First-principles data

DFT-PBE predicts that Cd₄ZnS₅ (space group No. 8) has a calculated energy gap of 1.26 eV.